Calculated properties

## Cu₇NiO₈ (R-3m, rhombohedral)
PBE+U results
energy of formation: -0.85 eV per atom

## Ni2CuSn (Fm-3m)
GGA-PBEsol results
energy of formation: -0.18 eV per atom

## Cs₂MnCuI₆ (P-3m1, trigonal)
GGA-PBE results
energy of formation: -0.91 eV per atom

## BaRh2B2 (I4/mmm)
GGA-PBEsol results
remark: doubtful: it includes the strain energy of another functional's geometry
energy of formation: -0.48 eV per atom

## CoNiSn₄ (P4/mmm, tetragonal)
MACE-MPA-0 (machine-learned potential) results
energy of formation: -0.14 eV per atom

## Ca₂In₃As₃ (P4mm, tetragonal)
GGA-PBEsol results
energy of formation: -0.46 eV per atom

## Sr2Pd5Cd5 (P-6m2)
PET-OMAD-S (machine-learned potential) results
energy of formation: -0.42 eV per atom

## Ti₂Ni₂Cu₂Al₉ (P3m1, trigonal)
PET-OMat-S (machine-learned potential) results
energy of formation: -0.28 eV per atom

## zircon-type CaCrO₄
RPBE results
energy of formation: -2.35 eV per atom
measured: formation enthalpy = -1379 kJ/mol (298.15 K)

## Co₃Ni₂Si₁₀ (I4/mmm, tetragonal)
PET-OMat-S (machine-learned potential) results
energy of formation: -0.44 eV per atom

## Sn2Pb3Si3 (Pm)
LDA results
energy of formation: 0.27 eV per atom

## TiGeSiO₆ (P2, monoclinic)
rSCAN results
remark: doubtful: it includes the strain energy of another functional's geometry
energy of formation: -2.59 eV per atom

## LaGaGe (I4₁md, tetragonal)
SevenNet-l3i5 (machine-learned potential) results
energy of formation: -0.76 eV per atom

## CoMnSSe (R3m, rhombohedral)
GGA-PBEsol results
energy of formation: -0.27 eV per atom

## 2H-CuScO₂ (P6₃/mmc, hexagonal)
MACE-MPA-0 (machine-learned potential) results
energy of formation: -2.51 eV per atom

## In₃P₂As (P3m1, trigonal), P3m1 order with 33% unlike pairs
LDA results
energy of formation: -0.20 eV per atom